Computed values

compound & space group & theory & average DOS within approximately ±0.2 eV of the Fermi level [states/eV per atom] & shear modulus (VRH average) [GPa] & VRH Young's modulus [GPa] & C11 [GPa] & C12 [GPa] & C13 [GPa] \\
\hline
Nb8Pd & I4/mmm & GGA-PBEsol & 0.874 & 54.26 & 148.7 & 275.6 & 157.5 & 145.6 \\